Q: What does r2SCAN give for YWN3 [No. 15]?
A: The W–N nearest-neighbor distance is 1.78 Å and the Y–N nearest-neighbor distance is 2.28 Å.

Q: What does r2SCAN give for the (010) surface of Ca3C3Cl2 [Cmcm] (ending in half a plane of Cl over Cl)?
A: The calculated forbidden gap width at the crystal surface is 1.54 eV.

Q: What does r2SCAN give for Cl on O's site next to Ge on Zr's site in monoclinic ZrO2 [P21/c] (remark: Cl_O–Ge_Zr(+5) may not be converged; the host may rearrange around Cl_O–Ge_Zr(+5))?
A: The metastable (5+/4+) CTL above the VBM is -0.18 eV.

Task: estimate the r2SCAN result for the (100) face of double perovskite Ba2MgReO6 (outermost layer a half layer of Ba, subsurface O).
Answer: E_surf 1.2 J/m^2

Task: estimate the r2SCAN with HSE06 band edges result for a cadmium vacancy (V_Cd) in ordered Mg0.5Hg0.25Cd0.25S [No. 121] (remark: further charges may be stable).
Answer: number of unpaired electrons (q = +4) 0.00, number of unpaired electrons (q = +3) 1, number of unpaired electrons (q = +2) 0.00, number of unpaired electrons (q = 0) 0.00, number of unpaired electrons (q = -1) 1 and number of unpaired electrons (q = -2) 0.00

Q: What does HSE06 give for the (010) surface of BaMgMnF7 [P21/c] (ending in F over F (out of 3 F), 2 F (out of 3 F) and Mg, from the bulk band edges)?
A: The EA is 5.8 eV.

Q: What does r2SCAN give for the (110) face of Ba4AgAuO6 [No. 63] (outermost layer Ag, subsurface O and 2 Ba)?
A: The surface relaxation Δz of the outer Ag atoms (relative to the slab center, outward positive) is -0.26 Å.

Q: What does r2SCAN+rVV10 with HSE06 band edges give for a sulfur vacancy (V_S) in HfSnS3 [No. 62] (Wyckoff 4c, x = 0.27, y = 0.25, z = 0.22, in the chemical potential limit that most favors the defect) (remark: further charges may be stable)?
A: The formation energy with the Fermi level at midgap is 1.67 eV.

Q: What does r2SCAN give for the (11-20) surface of Ir3S8 [R-3] (ending in S over S and Ir2S2)?
A: The workfunction is 5.5 eV.

Q: What does r2SCAN give for trigonal Cr5S6?
A: The Cr–S nearest-neighbor distance is 2.43 Å.

Task: estimate the r2SCAN result for the (10-11) face of Y5Tl3 [No. 193] (outermost layer Y, subsurface YTl).
Answer: workfunction 3.1 eV

Q: What does r2SCAN with HSE06 band edges give for a copper vacancy (V_Cu) in Cu2InBSe4 [No. 82] (2c lattice site at (0, 0.5, 0.25) in reduced coordinates)?
A: The (0/1−) CTL above the VBM is 0.09 eV and the (0/1−) CTL below the CBM is 1.63 eV.

Task: estimate the r2SCAN+rVV10 with HSE06 band edges result for antisite mercury on the sulfur sublattice (Hg_S) in MgHg2S3 [No. 36] (8b position, fractional coordinates 0.16, 0.33, 0.88, optimal growth conditions for forming the defect) (remark: further charges may be stable).
Answer: formation energy with the Fermi level at midgap 0.83 eV

Task: estimate the HSE06 result for a selenium self-interstitial (Se_i) in LiTbSe2 [No. 166] (remark: further charges may be stable; 4f levels left out).
Answer: (2+/0) CTL above the VBM 0.36 eV, (2+/0) CTL below the CBM 1.95 eV, (0/2−) CTL above the VBM 2.19 eV and (0/2−) CTL below the CBM 0.11 eV

Q: What does r2SCAN give for the (011) face of SrRh5As2 [No. 71] (outermost layer Sr, subsurface Rh and, on the other side, outermost layer Rh, subsurface As)?
A: The average surface formation energy is 1.60 J/m^2 and the mean surface stress (f_xx + f_yy)/2 (tension positive) is 1.7 N/m.

Task: estimate the r2SCAN+U result for a configurationally random alloy of Ni2Si0.875Ge0.125O4 [No. 227].
Answer: mean absolute spin magnetic moment within Ni atomic spheres 1.70 Bohr magnetons and mean absolute spin magnetic moment within O atomic spheres 0.07 Bohr magnetons

Q: What does HSE06 give for a vacancy of O next to interstitial H in wurtzite ZnO [P63mc]?
A: The association energy for (V_O–H_i)••• formed from V_O•• + H_i• (positive = bound) is -0.66 eV.

Q: What does HSE06 give for an oxygen atom occupying a nitrogen lattice site (O_N) in Sc2(CN2)3 [No. 167]?
A: The (1+/1−) CTL above the VBM is 3.30 eV and the (1+/1−) CTL below the CBM is 1.37 eV.

Task: estimate the r2SCAN result for the (0001) surface of PrPt4B [P6/mmm] (ending in PrPt2 over 3 Pt).
Answer: workfunction 4.4 eV

Task: estimate the r2SCAN result for the (011) face of Hf2ZrPtAu2Al3 [No. 38] (outermost layer Al, subsurface HfPtAl, Al, Au and Hf).
Answer: workfunction 4.1 eV

Q: What does r2SCAN with HSE06 band edges give for a hydrogen interstitial defect (H_i) in Rb2Na3ReO6 [No. 12] (remark: further charges may be stable)?
A: The (1+/0) CTL above the VBM is 2.14 eV and the (1+/0) CTL below the CBM is 1.40 eV.

Task: estimate the DD-RSH-CAM result for antisite silver on the gallium sublattice (Ag_Ga) in chalcopyrite AgGaS2 (remark: further charges may be stable).
Answer: zero-phonon line for hole capture in charge state -2 1.44 eV, Franck-Condon shift d_FC for capture of a hole by a center of charge -2 0.17 eV, mean phonon energy E_ph for capture of a hole by the -2 charge state 32 meV, HR factor S, lower limit (h⁺ capture, charge state -2) 5.4, classical activation energy for non-radiative capture of a hole by the defect with charge -2 2.33 eV and emission peak energy for radiative hole capture in charge state -2 1.27 eV

Task: estimate the r2SCAN with HSE06 band edges result for an arsenic atom occupying a tellurium lattice site (As_Te) in cubic RuTe2 (under the most favorable growth conditions for the defect).
Answer: formation energy with the Fermi level at midgap 1.17 eV

Task: estimate the HSE06 result for the (20-1) face of Sn2O3 [No. 12] (outermost layer Sn, subsurface O, from the bulk band edges).
Answer: ionization potential 5.5 eV